First-principles data

When an ordered monolayer of the amine C10H6F17N (R-NH2 → RNH2*, R = 1H,1H,2H,2H-perfluorodecyl) on clean titanium (0001) surface (3.37 × 10¹⁴ molecules/cm², 1 per cell) is calculated with BEEF-vdW on rev-vdW-DF2 geometries (remark: not checked against measurements; r2SCAN+rVV10's magnetism here may be an artefact), the bare-substrate work function is 4.53 eV.